{"formula": "titanium niobium antimonide TiNbSb", "sg": "I4mm, no. 107", "xc": "DFT (PBEsol)", "lowest q = 0 optical phonon frequency ν_opt (minus sign if imaginary) [1/cm]": 174.4}
{"formula": "calcium hafnium oxide Ca2HfO4", "sg": "Pbam, no. 55", "case": "(100) facet, t_film = 11.4 Å", "xc": "r2SCAN+SOC", "E_vac − E_CBM [eV]": 2.9}
{"formula": "ScPt2Zn2Ga2 intermetallic", "sg": "R-3m, no. 166", "xc": "DFT (PBEsol)", "elastic stiffness c33 [GPa]": 222.2, "elastic stiffness c44 [GPa]": 22.86, "Poisson's ratio νH in the Hill approximation": 0.394, "longitudinal sound velocity vl (polycrystalline) [km s⁻¹]": 4.108, "polycrystalline shear wave velocity [km s⁻¹]": 1.717, "θD^el [K]": 229.3}
{"formula": "Ta2MoGa", "sg": "P4/mmm", "case": "(110) surface, 9.4 Å film", "xc": "PET-MAD-S 1.6 (machine-learned potential)", "surface formation energy [J/m^2]": 2.3}